Task: estimate the r²SCAN result for FePtCu2 (I-4m2, No. 119).
Answer: cell length a 3.759 Å and unit-cell parameter c 7.241 Å

Q: What does r²SCAN give for Fe_Ni (site 2 of 2) in TiNi6Zn (P4/mmm, No. 123) (1 in every 24 substituted)?
A: The cell length a is 5.039 Å, the unit-cell parameter c is 3.548 Å, the average distance from the dopant site to its 12 nearest neighbors is 2.528 Å and the change in average atomic volume is 0.589 %.